First-principles data

At the PBEsol on HSE06 geometries level, the Al–vacancy pair in diamond cubic Si in Fd-3m (charge -2, spin 1/2, about C2h symmetry, nucleus: Si with 3 Si at 2.35 to 2.41 Å and 1 Al at 2.70 Å, 3.62 Å from the atom with the most spin, mean of 2 alike) shows a Voronoi spin population of the atom of 0.005 electrons.